DFT results

Within r2SCAN+rVV10, the reaction [C4H9S]* + Ta(NtBu)(NMe2)3 → NMe2* + [C4H9S]Ta(NtBu)(NMe2)2 (Ta(NtBu)(NMe2)3 = (tert-butylimido)tris(dimethylamido)tantalum) at a full inhibitor layer of butanethiol (bound by BuSH → C4H9S* + ½ H2; 5.7 per nm²), less one molecule per cell, on bare Ru(0001) (1.57 nm² cell) (remark: not checked against measurements; from a constrained structure, not a true saddle) is found to have a transition-state energy (relative to the separated reactants) of 4.13 eV and an activation barrier (from the adsorbed state) of 4.91 eV.